Computed values

Q: What does DFT (LDA) give for monoclinic CCdCr<sub>2</sub> in No. 8 (uud state) (remark: doubtful)?
A: The highest spin moment of any atom is 0.002 μ_B.

Q: What does DFT-PBE give for tetragonal B<sub>2</sub>BeCo<sub>5</sub>Mg<sub>2</sub> in No. 127?
A: The highest spin moment of any atom is 0.000 μ_B.